| Compound | System | Theory | Remark | Result |
|---|---|---|---|---|
| amorphous Ga₂O₃ (a-Ga₂O₃) | O atom (bonded to 3 Ga; 2.62 Å from the defect) at an O vacancy (charge 0; the missing O was bonded to 3 Ga; nearest metals Ga at 1.4 Å, Ga at 1.8 Å, Ga at 2.2 Å, Ga at 2.8 Å and Ga at 3.0 Å) | r2SCAN | such values missed their lab check; a learned potential made the glass | NQCC C_Q for ¹⁷O 5.59 MHz; electric-field-gradient (EFG) asymmetry η 0.53 |
| amorphous In-Ga oxide (In:Ga = 3:1) | O atom (bonded to 3 In; to 3 In and 1 Ga without the defect; 2.90 Å from the defect) at an O vacancy (charge 0; the missing O was bonded to 4 In; nearest metals In at 1.7 Å, In at 2.3 Å, In at 2.6 Å, In at 2.7 Å and Ga at 2.9 Å) | HSE06 on r2SCAN geometries | such values missed their lab check; a learned potential made the glass; it may ionize in a larger cell | NQCC C_Q for ¹⁷O -3.45 MHz |
| a-GaZnO (Ga:Zn = 2:1) | O atom (bonded to 2 Ga and 1 Zn; 3.33 Å from the defect) at interstitial H (charge -1; as H on metal; nearest metals Ga at 1.6 Å, Zn at 1.8 Å, Ga at 3.0 Å, Ga at 3.1 Å and Ga at 3.2 Å) | LAK on r2SCAN geometries | such values missed their lab check; a learned potential made the glass; usually not the lowest form at this charge; includes a lasting rearrangement of the glass; the sign means little, as η is near 1 | NQCC C_Q for ¹⁷O 2.74 MHz |
| a-InGaO (In:Ga = 1:5) | O atom (bonded to 3 Ga at 1.85 to 2.05 Å), non-defective cell, melt-quench realization 3 | LAK on r2SCAN geometries | such values missed their lab check; a learned potential made the glass | NQCC C_Q for ¹⁷O 4.18 MHz |
| a-In–Ga–Zn–O with cation ratio In:Ga:Zn = 1:3:6 | O atom (bonded to 1 In, 1 Ga and 2 Zn; 2.67 Å from the defect) at an O vacancy (charge 0; the missing O was bonded to 1 In, 1 Ga and 2 Zn; nearest metals In at 1.6 Å, Ga at 1.9 Å, Zn at 2.1 Å, Zn at 2.1 Å and Zn at 3.5 Å) | LAK on r2SCAN geometries | such values missed their lab check; a learned potential made the glass | NQCC C_Q for ¹⁷O -1.92 MHz |
| a-InZnO (In:Zn = 1:3) | O atom (bonded to 4 Zn at 1.89 to 2.03 Å), non-defective cell, melt-quench realization 5 | r2SCAN with semicore states | such values missed their lab check; a learned potential made the glass | NQCC C_Q for ¹⁷O 2.30 MHz |
| a-In–Ga–Zn–O with cation ratio In:Ga:Zn = 3:2:1 | O atom (bonded to 1 In, 1 Ga and 1 Zn; 2.63 Å from the defect) at an O vacancy holding one H (charge +1; as H on metal; the missing O was bonded to 1 In and 2 Ga; nearest metals Ga at 1.7 Å, Ga at 2.1 Å, In at 2.5 Å, Ga at 3.0 Å and Zn at 3.6 Å) | LAK on r2SCAN geometries | such values missed their lab check; a learned potential made the glass | NQCC C_Q for ¹⁷O 5.62 MHz |
| a-InGaZnO₄ (cooling rate 3 K/ps) | O atom (bonded to 1 Ga and 3 Zn at 1.87 to 2.05 Å), non-defective cell, melt-quench realization 6 | r2SCAN with semicore states | such values missed their lab check; a learned potential made the glass | NQCC C_Q for ¹⁷O -2.86 MHz |
| a-In–Ga–Zn–O with cation ratio In:Ga:Zn = 1:3:2 | O atom (bonded to 1 In, 2 Ga and 1 Zn; 3.58 Å from the defect) at an O vacancy (charge +2; the missing O was bonded to 3 Ga and 1 Zn; nearest metals Ga at 2.1 Å, Ga at 2.3 Å, Ga at 2.3 Å, Zn at 2.4 Å and Ga at 3.0 Å) | LAK on r2SCAN geometries | such values missed their lab check; a learned potential made the glass | NQCC C_Q for ¹⁷O 3.32 MHz |
| amorphous In-Zn oxide (In:Zn = 5:1) | O atom (bonded to 3 In at 2.03 to 2.10 Å), defect-free, quenched sample 3 | r2SCAN with semicore states | such values missed their lab check; a learned potential made the glass | NQCC C_Q for ¹⁷O 4.56 MHz |
| a-In–Ga–Zn–O with cation ratio In:Ga:Zn = 1:4:1 | O atom (bonded to 2 Ga and 1 Zn; 2.69 Å from the defect) at an O vacancy holding two H (charge 0; as two H on metals; the missing O was bonded to 3 Ga and 1 Zn; nearest metals Ga at 1.7 Å, Ga at 2.0 Å, Ga at 2.4 Å, Zn at 2.7 Å and Ga at 3.5 Å) | HSE06 on r2SCAN geometries | such values missed their lab check; a learned potential made the glass | NQCC C_Q for ¹⁷O 5.06 MHz |
| a-In–Ga–Zn–O with cation ratio In:Ga:Zn = 1:2:1 | O atom (bonded to 2 In and 1 Ga; 3.41 Å from the defect) at an O vacancy holding two H (charge +2; as one H on metal and a hydroxyl; the missing O was bonded to 2 In, 1 Ga and 1 Zn; nearest metals Zn at 2.0 Å, In at 2.2 Å, In at 2.3 Å, Ga at 2.5 Å and In at 3.4 Å) | HSE06 on r2SCAN geometries | such values missed their lab check; a learned potential made the glass | NQCC C_Q for ¹⁷O 5.01 MHz |
| amorphous In-Ga-Zn oxide (In:Ga:Zn = 2:1:3) | O atom (bonded to 1 In, 1 Ga and 2 Zn; 3.70 Å from the defect) at an O vacancy with two H 3.6 and 3.9 Å away (charge +2; as one H on metal and a hydroxyl; the missing O was bonded to 1 In and 3 Zn; the metals nearest to the vacant site are Zn at 1.7 Å, Zn at 2.2 Å, Zn at 2.2 Å, In at 2.5 Å and Zn at 3.0 Å) | r2SCAN | such values missed their lab check; a learned potential made the glass | NQCC C_Q for ¹⁷O -3.15 MHz; electric-field-gradient (EFG) asymmetry η 0.64 |
| amorphous In-Ga-Zn oxide (In:Ga:Zn = 2:3:1) | O atom (bonded to 3 In; 2.98 Å from the defect) at an O vacancy holding two H (charge +2; as one H on metal and a hydroxyl; the missing O was bonded to 2 In and 2 Ga; nearest metals Ga at 1.9 Å, Ga at 2.4 Å, In at 2.5 Å, In at 3.0 Å and In at 3.4 Å) | r2SCAN | such values missed their lab check; a learned potential made the glass | NQCC C_Q for ¹⁷O 6.27 MHz; electric-field-gradient (EFG) asymmetry η 0.38 |
| a-InZnO (In:Zn = 1:2) | O atom (bonded to 2 In and 1 Zn; 2.68 Å from the defect) at interstitial H (charge -1; as a hydroxyl; nearest metals Zn at 2.3 Å, In at 2.4 Å, Zn at 2.5 Å, Zn at 2.6 Å and In at 3.1 Å) | r2SCAN | such values missed their lab check; a learned potential made the glass; it may ionize in a larger cell; metals trap two of the electrons, and in HSE06 such forms are almost never as stable as charge +1; includes a lasting rearrangement of the glass | NQCC C_Q for ¹⁷O 3.21 MHz; electric-field-gradient (EFG) asymmetry η 0.37 |
| a-In–Ga–Zn–O with cation ratio In:Ga:Zn = 1:1:4 | O atom (bonded to 1 In and 2 Zn at 1.92 to 2.07 Å), non-defective cell, melt-quench realization 6 | r2SCAN with semicore states | such values missed their lab check; a learned potential made the glass; the sign means little, as η is near 1 | NQCC C_Q for ¹⁷O -2.82 MHz |
| amorphous In-Ga oxide (In:Ga = 1:2) | O atom (neighbours Ga at 1.80 Å (which has 4 O), Ga at 1.90 Å (4 O), In at 2.20 Å (5 O); 2.41 Å from the defect) at interstitial H (charge -1; as H on metal; nearest metals Ga at 1.7 Å, In at 1.9 Å, In at 2.4 Å, Ga at 2.9 Å and Ga at 3.4 Å) | HSE06 on r2SCAN geometries | such values missed their lab check; a learned potential made the glass; usually not the lowest form at this charge | NQCC C_Q for ¹⁷O 3.49 MHz; electric-field-gradient (EFG) asymmetry η 0.73 |
| a-In–Ga–Zn–O with cation ratio In:Ga:Zn = 1:1:2 | O atom (bonded to 2 In and 2 Zn; 3.54 Å from the defect) at an O vacancy (charge +2; the missing O was bonded to 4 In; nearest metals In at 2.3 Å, In at 2.4 Å, In at 2.4 Å, Zn at 2.8 Å and In at 3.3 Å) | HSE06 on r2SCAN geometries | such values missed their lab check; a learned potential made the glass; includes a lasting rearrangement of the glass | NQCC C_Q for ¹⁷O 1.92 MHz |
| a-GaZnO (Ga:Zn = 1:1) | O atom (bonded to 1 Ga and 3 Zn; 3.26 Å from the defect) at an O vacancy with one H 2.4 Å away (charge -1; as H on metal; the missing O was bonded to 1 Ga and 2 Zn; the metals nearest to the vacant site are Ga at 1.4 Å, Zn at 1.6 Å, Zn at 1.7 Å, Ga at 3.3 Å and Ga at 3.4 Å) | LAK on r2SCAN geometries | such values missed their lab check; a learned potential made the glass; metals trap two of the electrons | NQCC C_Q for ¹⁷O -2.31 MHz |
| a-GaZnO (Ga:Zn = 1:2) | O atom (bonded to 1 Ga and 2 Zn; 3.02 Å from the defect) at interstitial H (charge -1; as a hydroxyl; nearest metals Zn at 2.3 Å, Zn at 2.4 Å, Zn at 2.6 Å, Zn at 2.7 Å and Ga at 3.0 Å) | LAK on r2SCAN geometries | such values missed their lab check; a learned potential made the glass; metals trap two of the electrons, and in HSE06 such forms are almost never as stable as charge +1; includes a lasting rearrangement of the glass; the sign means little, as η is near 1 | NQCC C_Q for ¹⁷O -4.16 MHz |
| amorphous In2O3 | O atom (bonded to 3 In; 2.35 Å from the defect) at interstitial H (charge +1; as a hydroxyl; nearest metals In at 2.7 Å, In at 2.7 Å, In at 2.7 Å, In at 3.2 Å and In at 3.8 Å) | LAK on r2SCAN geometries | such values missed their lab check; a learned potential made the glass; the structure isn't a minimum in HSE06 | NQCC C_Q for ¹⁷O 4.84 MHz |
| a-GaZnO (Ga:Zn = 5:1) | O atom (bonded to 3 Ga at 1.87 to 1.91 Å), non-defective cell, melt-quench realization 3 | LAK on r2SCAN geometries | such values missed their lab check; a learned potential made the glass; the sign means little, as η is near 1 | NQCC C_Q for ¹⁷O 3.47 MHz |
| a-In–Ga–Zn–O with cation ratio In:Ga:Zn = 5:1:3 | O atom (bonded to 4 In; 2.89 Å from the defect) at an O vacancy holding one H (charge -1; as H on metal; the missing O was bonded to 2 In and 2 Zn; nearest metals Zn at 1.7 Å, Zn at 2.0 Å, In at 2.3 Å, In at 2.4 Å and Ga at 3.5 Å) | HSE06 on r2SCAN geometries | such values missed their lab check; a learned potential made the glass; it may ionize in a larger cell; metals trap two of the electrons, and in HSE06 such forms are almost never as stable as charge +1 | NQCC C_Q for ¹⁷O -3.28 MHz |
| amorphous In-Ga-Zn oxide (In:Ga:Zn = 3:1:1) | O atom (bonded to 2 In and 1 Ga; to 3 In and 1 Ga without the defect; 1.82 Å from the defect) at interstitial H (charge -1; as a hydroxyl; nearest metals Ga at 2.5 Å, In at 2.7 Å, Ga at 2.7 Å, In at 2.9 Å and Ga at 3.1 Å) | r2SCAN | such values missed their lab check; a learned potential made the glass; it may ionize in a larger cell; metals trap two of the electrons, and in HSE06 such forms are almost never as stable as charge +1; includes a lasting rearrangement of the glass | NQCC C_Q for ¹⁷O -3.32 MHz; electric-field-gradient (EFG) asymmetry η 0.88 |